Computed values

Calculations on ZrHfAlC [P-3m1, trigonal] (lattice parameters set to ZrNbAlC values) with DFT (PBEsol) (remark: doubtful) yield an electron-phonon coupling parameter of 0.223. With r2SCAN+D3(BJ), we obtain for HfW2O8 [P-3m1, trigonal] (under biaxial strain of -1.6% in the (0001) plane) (remark: without LO-TO splitting) a highest phonon wavenumber at q = 0 (without LO–TO splitting) of 1075 1/cm. With DFT (PBEsol), we obtain for Ca2Bi2O7 [C2/m] (on the lattice of Ca2V2O7) (remark: doubtful) a mean clamped-ion dielectric constant of 5.550 and a zero-frequency electronic refractive index (directional average) of 2.356. Calculations on CsCa4P2As [P4/mmm, tetragonal] with DFT (PBEsol) yield a harmonic average of the effective mass of holes over crystal directions of 0.489 m_0, an elastic constant C11 of 56.44 GPa, an elastic constant C12 of 13.30 GPa, an elastic constant C13 of 4.26 GPa and an elastic constant C33 of 23.67 GPa. With TASK, we obtain for AuAlS2 [C2/c, monoclinic] an electron band mass of 0.33 m_0. With HSE06 hybrid DFT, we obtain for Cu7Si [Fm-3m, cubic] (uniaxial strain ε = +0.5% along [110]) a computed band gap E_g of 0.00 eV. Calculations on RhSn2 [Fm-3m, cubic] with r2SCAN meta-GGA yield a room-temperature resistivity of 13.7 μΩ-cm. With HSE06 hybrid DFT, we obtain for AlB2-type TiB2 [P6/mmm] (-2.25% uniaxial strain along [11-20], other dimensions held) a computed band gap E_g of 0.00 eV. In the lab, unstrained TiB2 (P6/mmm) shows a band gap of 0 eV (a metal, no gap).